Calculated properties

Within DFT-r2SCAN, the (100) surface of TiCoNi2 (Amm2) is found to have a surface energy of 2.37 J/m2.
The (001) surface plane of tetragonal CuPt2Ti (I4/mmm) was studied in r2SCAN+rVV10, where its surface energy equals 2.80 J/m2.
Within RPBE, the (201) surface plane of cubic BiPtSb (P2_13) is found to have a surface energy of 0.54 J/m2.
Within DFT-r2SCAN, the (101) surface plane of tetragonal rubidium tetraperoxoniobate (Rb3Nb(O2)4) (I-42m) (remark: may be polar) is found to have a surface energy of 0.53 J/m2.
Within r2SCAN+U, the (11-1) surface plane of monoclinic TaFeSr2O6 (P2_1/c) is found to have a surface energy of 1.30 J/m2.
Within r2SCAN+rVV10, the (110) surface of Cu2InSe3 (Cc) is found to have a surface energy of 0.60 J/m2.
The (111) surface of Sc2Zn2Al (Cmmm) was studied in DFT-r2SCAN, where its surface energy equals 1.28 J/m2.
Within DFT-r2SCAN, the (111) surface of FeIr3 (Pm-3m) is found to have a surface energy of 2.30 J/m2.